Simulation summary

When an unsupported 3-cation-layer Hf0.5Zr0.5O2 (111) slab cleaved from the monoclinic P21/c phase (alternating Hf and Zr planes, 4 H2O adsorbed per 49 Å² cell on each surface) is calculated with r2SCAN+rVV10 (remark: not checked against measurements; sensitive to the arrangement of H; the k-mesh can miss a band edge), the ionisation energy I measured to the upper of the slab's two vacuum levels is 6.44 eV, the IE (lower-E_vac face) is 6.33 eV, the EEA on the high-vacuum-level side of the film is 1.83 eV, the E_vac − E_CBM on the side where the vacuum level is lower is 1.72 eV and the calculated band gap (counting any surface states) is 4.6 eV. We ran r2SCAN+rVV10 on a free-standing (201) slab of antipolar orthorhombic (Pbca) HfO2 with 12 cation layers (indexed with a = 10.0 Å, b = 5.2 Å, c = 5.0 Å, no adsorbates) (remark: the same calculation in HSE06 missed its lab check; the k-mesh can miss a band edge) and found that its mean bulk-based ionization potential (IP) of the top and bottom surfaces is 6.43 eV. When a freestanding ZrO2 membrane with (001) faces and 2 cation layers, derived from the centrosymmetric Pbcn polymorph (indexed with a = 5.0 Å, b = 5.6 Å, c = 5.2 Å, no adsorbates) is calculated with HSE06 on r2SCAN+rVV10 geometries (remark: not checked against measurements; the Pbcn crystal isn't quite a minimum; the film left that phase as it relaxed, and what it became depends on the search; the k-mesh can miss a band edge), the energy from the valence band maximum to the vacuum level (average of both surfaces) is 7.84 eV, the electron affinity referenced to the mean vacuum level of the two surfaces is 2.23 eV and the calculated band gap (counting any surface states) is 5.6 eV.